DFT results

| Crystal | Theory | Remark | Result |
|---|---|---|---|
| ZrSSe/WSSe heterobilayer | r²SCAN+rVV10 with HSE06 band edges | - | conduction-band edge of ZrSSe above that of WSSe -1.57 eV |
| ZrSe<sub>2</sub>/MoSSe heterobilayer | r²SCAN+rVV10 with HSE06 band edges | - | conduction-band edge of ZrSe<sub>2</sub> above that of MoSSe -1.22 eV |
| InSe on In2Se3-tet | r²SCAN+rVV10 with HSE06 band edges | - | conduction-band edge of InSe above that of In<sub>2</sub>Se<sub>3</sub>-tet -0.0858 eV |
| HfSeS on HfSe2 | r²SCAN+rVV10 with HSE06 band edges | - | conduction-band edge of HfSeS above that of HfSe<sub>2</sub> 0.0199 eV |
| SnSe<sub>2</sub>/SiH heterobilayer | r²SCAN+rVV10 with HSE06 band edges | unreliable, as it has next to no gap | conduction-band edge of SnSe<sub>2</sub> above that of SiH -2.34 eV |
| WTe2 on HfS2 | r²SCAN+rVV10 with HSE06 band edges | unreliable, as it has next to no gap | conduction-band edge of WTe<sub>2</sub> above that of HfS<sub>2</sub> 1.15 eV |
| MoO3 on HgI2 | r²SCAN+rVV10 with HSE06 band edges | unreliable, as it has next to no gap | conduction-band edge of MoO<sub>3</sub> above that of HgI<sub>2</sub> -2.27 eV |
| MoTe<sub>2</sub>/PtSeS heterobilayer | r²SCAN+rVV10 with HSE06 band edges | - | conduction-band edge of MoTe<sub>2</sub> above that of PtSeS 0.698 eV |
| HfS<sub>3</sub>/MoO<sub>3</sub> heterobilayer | r²SCAN+rVV10 with HSE06 band edges | unreliable, as it has next to no gap | conduction-band edge of HfS<sub>3</sub> above that of MoO<sub>3</sub> 1.34 eV |
| TiNBr/GaS heterobilayer | r²SCAN+rVV10 with HSE06 band edges | - | conduction-band edge of TiNBr above that of GaS -1.83 eV |
| HfSe<sub>2</sub>/PtSeTe heterobilayer | r²SCAN+rVV10 with HSE06 band edges | unreliable, as it has next to no gap | conduction-band edge of HfSe<sub>2</sub> above that of PtSeTe -0.932 eV |
| WSeTe/PtSSe heterobilayer | r²SCAN+rVV10 with HSE06 band edges | - | conduction-band edge of WSeTe above that of PtSSe 0.623 eV |
| WSSe on MoSe2 | r²SCAN+rVV10 with HSE06 band edges | - | conduction-band edge of WSSe above that of MoSe<sub>2</sub> 0.492 eV |
| HfS<sub>2</sub>/MoTeSe heterobilayer | r²SCAN+rVV10 with HSE06 band edges | - | conduction-band edge of HfS<sub>2</sub> above that of MoTeSe -0.644 eV |
| Mo<sub>x</sub>W<sub>1−x</sub>Se<sub>2</sub> (x = 0.75)/PtTeSe heterobilayer | r²SCAN+rVV10 with HSE06 band edges | - | conduction-band edge of Mo<sub>0.75</sub>W<sub>0.25</sub>Se<sub>2</sub> above that of PtTeSe 0.725 eV |
| PtSeS/PtSeTe heterobilayer | r²SCAN+rVV10 with HSE06 band edges | - | conduction-band edge of PtSeS above that of PtSeTe -0.552 eV |
| Bi2Te2Se on antimonene | r²SCAN+rVV10 with HSE06 band edges | unreliable, as it has next to no gap | conduction-band edge of Bi<sub>2</sub>Te<sub>2</sub>Se above that of antimonene -1.51 eV |
| PdSe2 on PtTe2 | r²SCAN+rVV10 with HSE06 band edges | - | conduction-band edge of PdSe<sub>2</sub> above that of PtTe<sub>2</sub> 0.286 eV |
| MoTe<sub>2</sub>/WSe<sub>2</sub> heterobilayer | r²SCAN+rVV10 with HSE06 band edges | - | conduction-band edge of MoTe<sub>2</sub> above that of WSe<sub>2</sub> -0.228 eV |
| PtS2 on Mo0.25W0.75S2 | r²SCAN+rVV10 with HSE06 band edges | - | conduction-band edge of PtS<sub>2</sub> above that of Mo<sub>0.25</sub>W<sub>0.75</sub>S<sub>2</sub> -0.356 eV |
| PtSeS/WTe<sub>2</sub> heterobilayer | r²SCAN+rVV10 with HSE06 band edges | unreliable, as it has next to no gap | conduction-band edge of PtSeS above that of WTe<sub>2</sub> -0.815 eV |
| PtO2 on GaSe | r²SCAN+rVV10 with HSE06 band edges | - | conduction-band edge of PtO<sub>2</sub> above that of GaSe -1.34 eV |
| In2Se3-oct/SiH heterobilayer | r²SCAN+rVV10 with HSE06 band edges | unreliable, as it has next to no gap | conduction-band edge of In<sub>2</sub>Se<sub>3</sub>-oct above that of SiH -2.58 eV |
| Mo0.25W0.75Te2 on WSTe | r²SCAN+rVV10 with HSE06 band edges | - | conduction-band edge of Mo<sub>0.25</sub>W<sub>0.75</sub>Te<sub>2</sub> above that of WSTe -0.600 eV |